According to r²SCAN, Tb2FeGa8 (space group P4/mmm) has a degree of spin polarisation of a current flowing in the best direction of 0.00 %, a max. AM spin splitting of 0.00 eV and a mean altermagnetic band splitting of 0.000 eV.

At the r²SCAN+U level, manganese(II) oxide (space group Pbca, No. 61) shows a degree of spin polarisation of a current flowing in the best direction of 0.00 %, a max. AM spin splitting of 0.00 eV, a mean altermagnetic band splitting of 0.000 eV and an energy by which the lowest altermagnetic ordering is favored over its best non-AM competitor of -3.4 meV per magnetic atom.